Computed values

formula, space group, method, E_f [eV/atom]
Y3Rh5Ga2, P4/mbm, DFT (r2SCAN), -0.9
Hf2CoRhBi2, Pm, DFT (r2SCAN), -0.5
BaS2, I4/mcm, r2SCAN+rVV10, -1.7
Cu3TaNbO8, P1, DFT (r2SCAN), -1.9
GeMoO2, P2/c, r2SCAN+U, -1.4
Na2CdZn2O4, C2/m, DFT (r2SCAN), -1.5
NiPd3Sb2, Ibam, DFT (r2SCAN), -0.3
Nb5Al, Cmmm, DFT (r2SCAN), -0.1
PdCu5Al2, Pbam, DFT (r2SCAN), -0.3
Y2Pd4AlSi3, P-4m2, DFT (r2SCAN), -1.0
C11H9BrCl2O2, P-1, r2SCAN+rVV10, -0.2
Sr4Te3I2, C2/m, r2SCAN+rVV10, -2.0